Simulation summary

| Compound | Space group | Case | Method | Result |
|---|---|---|---|---|
| monoclinic Pt1 S4 Se2 Sn2 | No. 8 | sheet, 2 layers | HSE06+D3 | cleavage energy Ecl 0.25 J m-2 |
| Ni2Cu3Al4In | Cm | - | HSE06 | calculated bandgap 0.00 eV |
| BaSO4 | Pnma | (001) surface, 3.6 Å film | HSE06 | valence band maximum below the vacuum level 7.52 eV |
| YbNi4P2 | P42/mnm | (001) surface, 3.5 Å film | r2SCAN+rVV10 | work function φ 4.02 eV |